DFT results

LAK on r2SCAN geometries predicts that an O atom (bonded to 3 In at 2.08 to 2.26 Å) in InGaZnO₄ in a low-density amorphous state at 5.24 g/cm³ (quenched, defect-free, sample ID 5) (remark: such values missed their lab check; a learned potential made the glass) has a ¹⁷O QCC (C_Q) of -1.92 MHz.

LAK on r2SCAN geometries predicts that an O atom (bonded to 1 In, 2 Ga and 1 Zn at 1.88 to 2.11 Å) in amorphous In-Ga-Zn oxide (In:Ga:Zn = 1:1:2) (defect-free, quenched sample 4) (remark: such values missed their lab check; a learned potential made the glass) has a ¹⁷O QCC (C_Q) of 3.03 MHz.

r2SCAN predicts that an O atom (bonded to 2 In and 2 Zn; 3.48 Å from the defect) at an O vacancy holding two H (charge 0; as two H on metals; the missing O was bonded to 1 In, 1 Ga and 1 Zn; nearest metals Zn at 1.9 Å, Ga at 1.9 Å, In at 2.3 Å, Zn at 3.4 Å and Zn at 3.5 Å) in amorphous phase of In-Ga-Zn-O with 5:1:6 cation stoichiometry (remark: such values missed their lab check; a learned potential made the glass) has a ¹⁷O QCC (C_Q) of 2.37 MHz and a ηQ of 0.80.

LAK on r2SCAN geometries gives an O atom (bonded to 3 In and 1 Zn; 3.75 Å from the defect) at interstitial H (charge -1; as H on metal; nearest metals In at 1.7 Å, In at 2.1 Å, Zn at 2.9 Å, Ga at 3.0 Å and In at 3.1 Å) in amorphous phase of In-Ga-Zn-O with 4:2:3 cation stoichiometry (remark: such values missed their lab check; a learned potential made the glass; usually not the lowest form at this charge) a ¹⁷O QCC (C_Q) of -3.15 MHz.

HSE06 on r2SCAN geometries predicts that an O atom (bonded to 2 In and 2 Zn; 3.28 Å from the defect) at an O vacancy (charge 0; the missing O was bonded to 1 In and 3 Zn; nearest metals Zn at 1.6 Å, Zn at 1.8 Å, In at 1.9 Å, Zn at 3.1 Å and Zn at 3.2 Å) in amorphous indium zinc oxide with an atomic In:Zn ratio of 1:3 (remark: such values missed their lab check; a learned potential made the glass; it may ionize in a larger cell) has a ¹⁷O QCC (C_Q) of 2.92 MHz.

LAK on r2SCAN geometries predicts that an O atom (bonded to 1 In and 2 Zn at 1.90 to 2.03 Å) in amorphous indium zinc oxide with an atomic In:Zn ratio of 1:2 (quenched, defect-free, sample ID 2) (remark: such values missed their lab check; a learned potential made the glass) has a ¹⁷O QCC (C_Q) of 3.79 MHz.

LAK on r2SCAN geometries gives an O atom (bonded to 2 In, 1 Ga and 1 Zn; 3.82 Å from the defect) at interstitial H (charge -1; as a hydroxyl; nearest metals Zn at 2.1 Å, Zn at 2.3 Å, Ga at 2.3 Å, In at 2.7 Å and In at 3.0 Å) in amorphous In-Ga-Zn oxide (In:Ga:Zn = 2:1:1) (remark: such values missed their lab check; a learned potential made the glass; it may ionize in a larger cell; metals trap two of the electrons, and in HSE06 such forms are almost never as stable as charge +1) a ¹⁷O QCC (C_Q) of 3.15 MHz.

HSE06 on r2SCAN geometries predicts that an O atom (bonded to 3 In and 1 Zn; 2.63 Å from the defect) at an O vacancy holding one H (charge +1; as H on metal; the missing O was bonded to 4 In; nearest metals In at 2.1 Å, In at 2.2 Å, In at 2.2 Å, In at 2.4 Å and Zn at 3.5 Å) in amorphous indium zinc oxide with an atomic In:Zn ratio of 1:1 (remark: such values missed their lab check; a learned potential made the glass; the sign means little, as η is near 1) has a ¹⁷O QCC (C_Q) of 2.83 MHz.

HSE06 on r2SCAN geometries gives an O atom (bonded to 3 In and 1 Ga; 3.13 Å from the defect) at interstitial H (charge -1; as H on metal; nearest metals In at 1.8 Å, Ga at 2.1 Å, In at 2.3 Å, Ga at 3.3 Å and In at 3.4 Å) in amorphous indium gallium oxide with an atomic In:Ga ratio of 1:1 (remark: such values missed their lab check; a learned potential made the glass; usually not the lowest form at this charge) a ¹⁷O QCC (C_Q) of -2.85 MHz.